Simulation summary

Q: What does DFT-LDA give for a 2D form of BN in P6̄m2, #187 (1 layer)?
A: The ionization potential is 6.1 eV.

Task: estimate the HSE06@PBE result for the (010) surface of In2AlAs3 in Imm2 (6.3 Å film).
Answer: ionization potential 5.3 eV

Q: What does DFT-LDA give for a 2D form of Sn₂GeSe₆ in R3̄, #148 (2 layers)?
A: The ionization potential is 6.0 eV.

Task: estimate the r2SCAN+D3(BJ) result for a 2D form of ordered In₀.₅Ga₀.₅Se in R3m, #160 (3 layers) (remark: doubtful).
Answer: ionization potential 5.3 eV

Q: What does PBE0@PBE give for the (110) surface of chalcopyrite AgGaS2 in I-42d (6.1 Å film)?
A: The ionization potential is 7.2 eV.

Task: estimate the GGA-PBE result for a 2D form of W₂MoS₆ in Cm, #8 (1 layer).
Answer: ionization potential 5.8 eV

Task: estimate the r²SCAN result for the (112̄0) surface plane of ScZnInO₄ in R3m, #160 (6.8 Å film).
Answer: ionization potential 5.7 eV

Q: What does DFT-LDA give for the (101̄0) surface plane of SnSi₅C₆ in P31m, #157 (14.3 Å film)?
A: The ionization potential is 5.9 eV.